Calculated properties

Q: What does DFT-r2SCAN give for orthorhombic MgRh₃In₂ in Cmmm, #65?
A: The electric field gradient Vzz at Mg is 0.13 ×10²¹ V/m², the EFG asymmetry parameter η at the Mg site is 0.23, the Mg NQCC (absolute value) is 0.611 MHz and the max. NQR freq. (Mg) is 0.181 MHz.

Q: What does r²SCAN+rVV10 give for Na3NpGe2Se6 in C2/m?
A: The E_form is -1.00 eV/atom.

Q: What does DFT-r2SCAN give for hexagonal BaPd₂In in P6₃/mmc, #194?
A: The ħω_p (intraband, unscreened) is 4.70 eV, the minimum unscreened plasma energy over polarizations is 2.26 eV, the ħω of the lowest plasmon is 8.78 eV, the −ε1/ε2 at 633 nm is 0.42, the αs (opaque sample) is 40 % and the daylight transmittance of a 10 nm film is 48 %.

Q: What does r²SCAN shifted to the HSE06 gap give for rhombohedral ordered Cs₀.₂₅Rb₀.₇₅Au in R3̄m, #166?
A: The static refractive index n(0) is 2.51, the high-frequency dielectric constant ε∞ is 6.28, the index of refraction n for 589 nm light is 3.27, the double refraction at long wavelengths is 0.002, the optical birefringence at 589 nm is 0.002 and the photon energy hν at the 1 per micron onset of direct absorption is 1.82 eV.

Task: estimate the DFT-r2SCAN result for orthorhombic Y₂RuGe in Amm2, #38.
Answer: electron occupation of the 4d subshell per yttrium atom 2.0, yttrium 4d band centre (filled states only, Fermi level at zero) -1.88 eV, electron occupation of the 4d subshell per ruthenium atom 7.5, ruthenium 4d band centre (filled states only, Fermi level at zero) -1.88 eV, electron occupation of the 4s subshell per germanium atom 1.3 and germanium 4s band centre (filled states only, Fermi level at zero) -8.79 eV

Task: estimate the r²SCAN+rVV10 result for Na2AgAcCl6 in R3.
Answer: valence-band separation Ev1 − Ev2 0.00 eV

Task: estimate the r²SCAN+rVV10 result for hexagonal Ca₃AuSn₃Bi₂ in P6̄2m, #189.
Answer: ⟨V_Bader⟩(Ca) 15.6 Å^3, ⟨V_Bader⟩(Au) 27.1 Å^3, ⟨V_Bader⟩(Sn) 31.3 Å^3 and ⟨V_Bader⟩(Bi) 42.9 Å^3

Q: What does r²SCAN+rVV10 give for triclinic C₁₄H₃₄CuN₄O₁₈S₂ in P1̄, #2?
A: The local magnetic moment on Cu is 0.75 Bohr magnetons.

Task: estimate the DFT-r2SCAN result for rhombohedral LaY in R3̄m, #166.
Answer: minimum lanthanum–yttrium bond distance d_min 3.64 Å

Q: What does DFT-r2SCAN give for MgRhZn in Amm2?
A: The minimum rhodium–zinc bond distance d_min is 2.63 Å, the minimum magnesium–zinc bond distance d_min is 2.66 Å and the minimum magnesium–rhodium bond distance d_min is 2.67 Å.

Q: What does DFT-r2SCAN give for tetragonal Mg₄Zr₅ in I4/mmm, #139?
A: The shear modulus μ is 35.2 GPa, the Young's modulus is 89.7 GPa, the lateral contraction ratio ν is 0.27, the ρ is 4.52 g cm⁻³, the incompressibility K is 65.6 GPa and the Ranganathan–Ostoja-Starzewski anisotropy index is 2.0.

Task: estimate the DFT-HSE06 result for rhombohedral LiPtF₆ in R3̄, #148.
Answer: largest magnitude of the magnetisation integrated over one Pt-centred atomic sphere 0.44 Bohr magnetons